Computed values

1. surface reaction CH3OH_ads → CH2OH_ads + H_ads on Mo(110) with 2.7 × 10¹⁴ cm⁻² of preadsorbed CH2CHCH2, lateral cell area: 1.12 nm²: harmonic transition-state theory on RPBE//rev-vdW-DF2 log10 of the forward rate constant in s⁻¹ at 200 °C 4.7, log10 of the forward rate constant in s⁻¹ at 300 °C 6.1, log10 of the forward rate constant in s⁻¹ at 400 °C 7.1, log10 of the site-normalized backward rate constant in s⁻¹ at unit coverages, 300 °C 5.1
2. surface reaction RuO2_ads → RuO_ads + O_ads on Ru(0001) with 3.9 × 10¹⁴ cm⁻² of preadsorbed CO, lateral cell area: 1.02 nm²: harmonic transition-state theory on rev-vdW-DF2 (remark: this method missed its lab check on clean surfaces' barriers) log10 of the forward rate constant in s⁻¹ at 200 °C 7.3, log10 of the forward rate constant in s⁻¹ at 300 °C 8.2, log10 of the forward rate constant in s⁻¹ at 400 °C 8.9, log10 of the site-normalized backward rate constant in s⁻¹ at unit coverages, 300 °C 4.0